DFT results

[PBEsol on HSE06 geometries] β-Si3N4 [P63/m], pair made of a N vacancy and P on the Si site (V_N–P_Si), charge -1, spin 1/2, on the N site with 3 Si at a mean 1.74 Å, about C1 symmetry, nucleus: Si with 3 N at 1.78 to 1.83 Å, 2.82 Å from the atom with the most spin (remark: this charge is never the stable one; the isotropic part lacks core polarization): isotropic ²⁹Si hyperfine coupling a = -375 MHz, axial ²⁹Si hyperfine coupling b (A∥ = a + 2b) = -18.0 MHz
[harmonic transition-state theory on r²SCAN+rVV10//rev-vdW-DF2] CH3C(CH2)NCCH2* → CH3C(CH2)N* + CH2C* on Si-terminated NiSi2(111) (remark: the same calculation in rev-vdW-DF2 missed its lab check on barriers): log10 of the forward rate constant in s⁻¹ (200 °C) = 0.8, log10 of the forward rate constant in s⁻¹ (300 °C) = 2.9, log10 of the forward rate constant in s⁻¹ (400 °C) = 4.4, log10 of the backward rate constant in s⁻¹ (300 °C, per site at unit coverages) = 5.6, log10 of the reaction probability per collision from the gas (300 °C) = 0.0